Simulation summary

* TlIn3S3 (Pnnm), temperature: 300, mass of: Tl, mass: 115.0: Boltzmann equation in r2SCAN, with Tl's mass set to 115 coherence fraction κC/(κP + κC) at 300 K from r2SCAN BTE calculations with one element's mass modified 10.61 %, relative weight of four-phonon processes in the scattering of heat-conducting phonons at 300 K after changing the mass of one atomic species (r2SCAN Boltzmann transport) 12.9 %, mean free path above which phonons carry half of the heat at 300 K (Boltzmann transport equation, r²SCAN, altered mass for one element) 26.8 nm, κL along a at 300 K (BTE, r2SCAN, one element's mass modified) 0.58 W/(m·K), κL along b at 300 K (r2SCAN, phonon BTE, modified mass for one element) 1.01 W/(m·K), lattice thermal conductivity along the c axis at 300 K (BTE, r2SCAN, one element's mass modified) 2.05 W/(m·K)
* MgAlCH (R-3m, #166): HSE06 hybrid DFT formation energy from the elements -0.13 eV atom⁻¹